Calculated properties

At the r²SCAN level, Li2AgPS4 (Pmn21, orthorhombic) shows a Bader volume averaged over Li sites of 3.6 Å^3, a Bader volume averaged over Ag sites of 22.6 Å^3, a Bader volume averaged over P sites of 10.4 Å^3 and a Bader volume averaged over S sites of 30.1 Å^3.
At the r²SCAN level, Ti3NbSn2C2 (P3m1, trigonal) shows a Bader volume averaged over Ti sites of 9.8 Å^3, a Bader volume averaged over Nb sites of 14.0 Å^3, a Bader volume averaged over Sn sites of 25.2 Å^3 and a Bader volume averaged over C sites of 13.2 Å^3.
At the r²SCAN level, RbVOF4 (P21/c, monoclinic) shows a Bader volume averaged over Rb sites of 25.7 Å^3, a Bader volume averaged over V sites of 6.3 Å^3, a Bader volume averaged over O sites of 17.8 Å^3 and a Bader volume averaged over F sites of 14.7 Å^3.
According to r2SCAN+rVV10, Rb2MgPu2Se6 (C2/m, monoclinic) has a Bader volume averaged over Rb sites of 29.2 Å^3, a Bader volume averaged over Mg sites of 6.5 Å^3, a Bader volume averaged over Pu sites of 19.9 Å^3 and a Bader volume averaged over Se sites of 38.4 Å^3.
According to r²SCAN, Ce3CuSnS7 (P63, hexagonal) has a Bader volume averaged over Ce sites of 20.2 Å^3, a Bader volume averaged over Cu sites of 13.6 Å^3, a Bader volume averaged over Sn sites of 16.7 Å^3 and a Bader volume averaged over S sites of 26.7 Å^3.
At the r2SCAN+rVV10 level, Ba2RhAuN (P4/mmm, tetragonal) shows a Bader volume averaged over Ba sites of 25.4 Å^3, a Bader volume averaged over Rh sites of 24.9 Å^3, a Bader volume averaged over Au sites of 33.8 Å^3 and a Bader volume averaged over N sites of 12.8 Å^3.
According to r²SCAN, TiPd4Zn5 (P4/mmm, tetragonal) has a Bader volume averaged over Ti sites of 12.3 Å^3, a Bader volume averaged over Pd sites of 16.8 Å^3 and a Bader volume averaged over Zn sites of 12.6 Å^3.
According to r²SCAN, Ta2Nb3Au (P4/mmm, tetragonal) has a Bader volume averaged over Ta sites of 18.2 Å^3, a Bader volume averaged over Nb sites of 16.4 Å^3 and a Bader volume averaged over Au sites of 21.9 Å^3.
At the r2SCAN+rVV10 level, Cs2AsTe3 (P21/c, monoclinic) shows a Bader volume averaged over Cs sites of 40.6 Å^3, a Bader volume averaged over As sites of 27.9 Å^3 and a Bader volume averaged over Te sites of 47.8 Å^3.
According to r²SCAN, La2PdAg2 (Amm2) has a Bader volume averaged over La sites of 23.8 Å^3, a Bader volume averaged over Pd sites of 24.6 Å^3 and a Bader volume averaged over Ag sites of 27.1 Å^3.
According to r²SCAN, Sc2Pd9Bi (P4/mmm, tetragonal) has a Bader volume averaged over Sc sites of 9.9 Å^3, a Bader volume averaged over Pd sites of 17.3 Å^3 and a Bader volume averaged over Bi sites of 18.3 Å^3.
According to r2SCAN+rVV10, PbGaIBr4 (C2/m, monoclinic) has a Bader volume averaged over Pb sites of 26.6 Å^3, a Bader volume averaged over Ga sites of 12.8 Å^3, a Bader volume averaged over I sites of 51.3 Å^3 and a Bader volume averaged over Br sites of 39.2 Å^3.